Computed values

Formula & Space group & Method & Remark & Electron band mass [m0] \\
\hline
rhombohedral Lu2ScBiO6 & No. 146 & rev-vdW-DF2 & - & 2.25 \\
CaCdZn5Se7 & R3m & LDA & - & 0.09 \\
rhombohedral YAuSTe & No. 166 & BEEF-vdW & - & 0.55 \\
GdRhH6 & R-3m & r²SCAN & - & 0.51 \\
monoclinic calcium tellurate & No. 13 & r²SCAN & - & 0.53 \\
orthorhombic Cd5ZnS4Se2 & No. 25 & PBEsol & - & 0.10 \\
monoclinic Rb4HFBr2 & No. 10 & PBEsol & doubtful & 0.96 \\
monoclinic Ca4PSbBr2 & No. 10 & r2SCAN+SOC & doubtful & 0.48 \\